With rev-vdW-DF2, we obtain for dissociation of adsorbed Ir(CH₂CHCH) into Ir* and CH₂CHCH* on Ir(100) a TS Ir···C distance (bond cleavage) of 2.51 angstrom, a ν‡ (magnitude of the imaginary frequency, fixed slab) of 265 cm-1, a net Bader charge of the adsorbate at the transition state of -0.29 e and a zero-point energy correction to the forward activation energy of -0.03 eV.